First-principles data

Crystal, Space group, System, Functional, Remark, Result
HfZrO4 (HZO), "Pc, No. 7", "H_{i}–V_{O}, polar orthorhombic phase, Hf and Zr in alternate (001) planes, charge -2, spin 1/2, on the O site with 1 Hf and 2 Zr at a mean 2.11 Å, about C1 symmetry, nucleus: O with 2 Hf at 2.02 to 2.08 Å and 1 Zr at 2.15 Å, 3.24 Å from the atom with the most spin", r²SCAN on HSE06 geometries, in a test radical the isotropic part was over 25% off the all-electron value, ¹⁷O Fermi contact term -11.7 MHz; ¹⁷O anisotropic HFCC A_aniso (A∥ = A_iso + 2A_aniso) -5.08 MHz
H-terminated 4H-SiC(0001), -, "reaction SiHCl(g) + H* → SiH2Cl* (insertion in a surface bond) at a surface Si atom, 0.98 nm² supercell", r²SCAN+rVV10, -, Bader charge on the reacting H atom in the transition state -0.77 e
ceria (cerium dioxide), "Fm-3m, No. 225", W_{Ce}, HSE06, -, "closest tungsten–oxygen distance, charge state +2 1.81 Å; tungsten displacement from the lattice site in the +2 charge state 0.03 Å; closest tungsten–oxygen distance, charge state +1 1.80 Å; tungsten displacement from the lattice site in the +1 charge state 0.06 Å"
Si-Ge bond breaking by F⁻(aq) in SiGe modeled as a SiH3-GeH3 cluster, -, "associative pathway, 3 additional explicit waters, etchant concentration 1 mol/L", ωB97M-V/SMD//B3LYP-D4, this method missed its lab check, ΔG(separated reactants → product complex) at 25 °C -27.5 kJ mol⁻¹
the reaction Hf(N(CH3)2)(NH3)* → Hf(N(CH3)2)(NH2)* + H* on Hf/N-terminated HfN(100), -, -, harmonic transition-state theory on r²SCAN+rVV10//rev-vdW-DF2, "the same calculation in rev-vdW-DF2 missed its lab check on barriers; the program warned about an electronic state; the barrier may be too low, as DFT didn't follow the whole path", "log10 k_fwd (s⁻¹) at 200 °C 11.6; log10 k_fwd (s⁻¹) at 300 °C 11.7; log10 k_fwd (s⁻¹) at 400 °C 11.8; log10 kb (s⁻¹ per site, unit coverages) at 300 °C -6.0"
Al(CH3)Cl2* → Al(CH3)Cl* + Cl* on Mo(110), -, -, rev-vdW-DF2, "this method missed its lab check; no saddle, as the path falls straight to the products; a reactant or product has no intact minimum; further bonds break past the saddle", "maximum energy along the proposed reaction path, relative to the gas-phase reactant -2.45 eV"
ZnInGaO4 (indium gallium zinc oxide), "R3m, No. 160", "As_{Ga}, direction-averaged, ordered cell, neutral charge state", r²SCAN + T-matrix and Boltzmann transport, "this method missed its lab check; the real, disordered material conducts heat much less well; rough, as an atom is too loosely held to be harmonic", "defect concentration giving ΔκL/κL,0 = −10% at room temperature 1.3e+19 per cm³; defect concentration giving ΔκL/κL,0 = −50% at room temperature 3.3e+20 per cm³"
Ge(001)-(2×1):H at an in-plane strain of +1.5%, -, "reaction H* + H* → H2(g) (recombinative desorption; both atoms leave one Ge atom) with both atoms from the first of two neighbouring top atoms that aren't dimerised (GeH-H and GeH-H), 2.64 nm² supercell", transition-state theory on rev-vdW-DF2//r²SCAN+rVV10, r2SCAN+rVV10 missed its lab check on barriers, log10 of the rate constant in s⁻¹ at 300 °C 1.1; log10 of the rate constant in s⁻¹ at 400 °C 2.9; log10 of the rate constant in s⁻¹ at 500 °C 4.3
Ti-doped monoclinic HfO2 (P21/c) with 6.25% of cation sites substituted, -, "film constrained in plane to the (111) net of the polar phase, biaxially strained by -2%, own lowest-energy orientation, alloy modeled by one Hf30Ti2O64 SQS", r²SCAN+rVV10, the monoclinic phase is strongly distorted, density ρ 9.916 g cm⁻³; effective polar phonon wavenumber 312 cm⁻¹
"chlorinated monoclinic HfO2(-111), with 9.2 Cl per nm²", -, "top Hf atom (originally bonded to 4 O and 3 Cl) carrying 1 acac (the surface has 1 Cl fewer), 1.31 nm² cell", r²SCAN+rVV10, includes the strain of a crowded layer, Bader charge on Hf 2.60 e; total Bader charge on the ligands -0.55 e; outward relaxation of the Hf atom 3.72 Å; bond length from the Hf atom to its nearest bonded surface atom 2.47 Å; number of bonds still linking the Hf atom to the surface 3
the gas-phase reaction Hf(CH3)2Cp2 → Hf(CH2)Cp2 + CH4, -, -, optB88-vdW//PBE0-D3(BJ), the same calculation in ωB97M-V missed its lab check on main-group barriers; the saddle lies below the separated products, Eyring activation enthalpy at 298 K (single step) 156.9 kJ mol⁻¹
gaseous Hf(OEt)2, -, name: diethoxohafnium, ωB97M-V//ωB97X-D3(BJ), -, hafnium 5d content of the orbital containing the added electron in the relaxed negative ion 96 %; rms radius of the added electron's orbital at the anion equilibrium geometry 1.6 Å
amorphous phase of HfSiO4, -, "reaction Hf-O + NH3 → Hf-NH2 + H-O of one molecule with one Hf-O bond, local geometry of one site selected for a low transition state: Hf–O 1.93 Å, Hf–O–Hf 144°, 6 O nearest neighbours at the attacked Hf, 2 Hf at the leaving O", transition-state theory on r²SCAN+rVV10, not checked against measurements; a learned potential made the glass; other bonds change too; may be several orders of magnitude too high; the search is unsure in glasses with a metal; the attacked bond doesn't fully break; no tunnelling or back reaction, common logarithm of the rate per bond in s⁻¹ at sorption equilibrium with 1 bar of gas at 25 °C 7.7
bare Cu(111), -, "reacted Cr(CO)6 (split into C5CrO5 (on Cu) and CO (on Cu)), coverage 1.14 per nm²", r²SCAN on r²SCAN+rVV10 geometries, other products may be lower, work function of the adsorbate-covered surface 5.32 eV
(10-14) surface of NiCl2, -, "reaction Ni(OiPr)2* → Ni vacancy + Ni(OiPr)2(g) at a top Ni atom (originally bonded to 5 Cl), 1.44 nm² supercell", ωB97M-V//r²SCAN+rVV10, not checked against measurements, etch product desorption energy 3.92 eV
gaseous SiCl3Br, -, name: bromotrichlorosilane, binary-encounter-Bethe (BEB) theory on Hartree-Fock orbitals with an ωB97M-V threshold, not checked against measurements, electron-impact total ionization cross section (TICS) at 100 eV 14.3 Å²; electron-impact total ionization cross section (TICS) at 200 eV 11.0 Å²; electron-impact total ionization cross section (TICS) at 500 eV 6.28 Å²; electron-impact total ionization cross section (TICS) at 1000 eV 3.75 Å²
prereaction adduct in the vapor-phase silylation MoCl4 + SiHCl3 → Mo(SiCl3)Cl3 + HCl, -, 2S+1 = 3, PBE0-D3(BJ)//ωB97X-D3(BJ), not checked against measurements, ΔH_298 with respect to the isolated reactants -12.2 kJ mol⁻¹
interstitial O in a stack of amorphous Al2O3 between TaN(001) electrodes with 4.8 more O per nm², -, "3.3 Å inside the electrode from interface 1, 8.0×10¹³ per cm²", r2SCAN, one site in one model, "shortest bond length of the O atom, to Ta 2.02 Å; net Bader charge of the O atom -1.27 e"
Al_Hf–V_O complex at the head-to-tail 90° (011) domain wall in orthorhombic Pca21 Hf0.5Zr0.5O2, -, "a twin that exchanges b and c, by the operation (a,c,b), cations ordered in planes that alternate along a, charge +1, defect at (0, 0, 0) and (0.25, -0.25, -0.25) of the non-polar parent's cell, 3-fold O site, one defect per 75 Å² of wall", r²SCAN+rVV10, -, shortest Al bond length at the most stable site at the domain wall 1.80 Å; Bader charge on Al at the lowest-energy domain-wall site 2.58 e; distance from Al to its nearest bonded neighbor in the preferred domain 1.86 Å; q_Bader(Al) in the preferred domain 2.59 e
YAG (Y3Al5O12), Ia-3d, P on O's site, HSE06, a further charge may be stable; not checked against measurements, highest thermodynamically stable charge state 5 e; lowest thermodynamically stable charge state -1 e
"hydroxylated monoclinic ZrO2(-111), with 4.5 bridging OH per nm²", -, "gain peak (mostly the O-H stretch of OH bonded to Hf and Zr) in the infrared difference spectrum (after less before, reacting groups only, field normal to the surface, 20 cm-1 line width) of the step O-H* + HfCl4 → O-HfCl3* + HCl, 1.3 nm² cell", r²SCAN+rVV10, such values missed their lab check in r2SCAN+rVV10; the product may have lower forms, harmonic frequency 3802 cm⁻¹
single gas-phase pair of neutral As and W atoms, -, "most stable electronic state found, E = 0 for the dissociated atoms", scalar-relativistic LDA, not checked against measurements, pair potential V(r) at r = 0.8 Å 482.7 eV; pair potential V(r) at r = 0.9 Å 293.5 eV
an isolated pair of neutral Fe and Te atoms, -, "lowest electronic state found, classical scattering by the repulsive part of the potential, by centre-of-mass energy", scalar-relativistic r²SCAN, not checked against measurements, transport cross-section σtr at E = 100 eV 4.45 Å²; transport cross-section σtr at E = 300 eV 2.80 Å²; transport cross-section σtr at E = 1000 eV 1.49 Å²; transport cross-section σtr at E = 3000 eV 0.791 Å²
V_O in amorphous In-Zn-O (In:Zn = 1:5 at. ratio), -, "averaged over samples, Fermi level at EC, chemical potential from ½O2", DD-PBE0, a learned potential made the glass; not checked against measurements, "sum of the lowest formation energy and the long-range migration barrier, charge +2 3.80 eV"